Simulation summary

Formula & Functional & Electron mean free path λ (300 K) [nm] \\
\hline
Ti$_2$TlC MAX phase & phonons alone in PBEsol, at 300 K & 19.8 \\